Simulation summary

Cs2PbSnF6 (cesium lead tin fluoride) (P4/mmm, tetragonal); r²SCAN; ΔH_f: -2.66 eV per atom
Hf2GeSiSe2 (P-4m2, tetragonal); GGA-PBEsol; ΔH_f: -1.05 eV per atom